Computed values

mBEEF run on TiNb2Mn3 (P4/mmm), (110) surface, 6.4 Å film (remark: doubtful) finished: mean density of states in a window of roughly ±0.2 eV centred on EF = 0.825 states/eV per atom, degree of spin polarisation around EF = -33.60 %, highest spin magnetic moment among all atomic sites = 2.912 μ_B
HSE06 run on (110)-oriented intermetallic Ca5Ag4Zn surface (P4/mmm), thickness t = 5.2 Å (remark: doubtful) finished: mean density of states in a window of roughly ±0.2 eV centred on EF = 0.672 states/eV per atom
r2SCAN+SOC run on (10-10)-oriented intermetallic Pd2AgZn6 surface (P-62m), thickness t = 12.8 Å finished: mean density of states in a window of roughly ±0.2 eV centred on EF = 0.305 states/eV per atom
OFR2 run on (010)-oriented intermetallic Ca2Ga3Al surface (Cm), thickness t = 9.0 Å finished: mean density of states in a window of roughly ±0.2 eV centred on EF = 0.525 states/eV per atom
PBEsol run on (010)-oriented TaSiC2 surface (Cm), thickness t = 4.9 Å finished: mean density of states in a window of roughly ±0.2 eV centred on EF = 0.209 states/eV per atom
HSE06 run on (001)-oriented intermetallic Ta2RuPt surface (C2/m), thickness t = 9.7 Å finished: mean density of states in a window of roughly ±0.2 eV centred on EF = 0.516 states/eV per atom
r2SCAN+SOC run on TiCuSb (I4/mmm), (100) surface, 11.6 Å film finished: mean density of states in a window of roughly ±0.2 eV centred on EF = 0.562 states/eV per atom
HSE06 run on calcium cobalt nickel silicide CaCoNiSi2 (I-4m2), (100) slab, thickness t = 5.8 Å finished: mean density of states in a window of roughly ±0.2 eV centred on EF = 0.361 states/eV per atom